Computed values

Formula  Symmetry  System  Method  Result
orthorhombic dicobalt germanide  Pnma  (010) biaxial strain, ε = -2%  PET-OMat-S (machine-learned potential)  total energy per atom referenced to zero strain 8.567 meV atom⁻¹; mean in-plane stress σ$_{∥}$ (positive = tensile) -6.215 GPa
orthorhombic intermetallic Au$_{4}$AgIn$_{2}$Sn  Pmm2  uniaxial strain ∥ [100]: -0.75%  PET-OMAD-S (machine-learned potential)  total energy per atom referenced to zero strain 0.087 meV atom⁻¹; uniaxial stress σ (positive in tension) -0.179 GPa